We ran DFT-PBEsol on InLaPdPt [R3m] and found that its density of states within about 0.2 eV of the Fermi energy is 0.506 states/eV per atom, its avg. Fermi velocity vF is 5.413 10⁵ m/s, its Hill shear modulus is 34.22 GPa, its E_Hill is 91.25 GPa, its second-order elastic constant C11 is 163.3 GPa and its second-order elastic constant C12 is 86.38 GPa. We ran DFT-HSE06 on IrLiSnZr [F-43m] and found that its calculated minimum direct band gap is 2.653 eV and its hole effective mass (harmonic mean over directions) is 0.597 m0.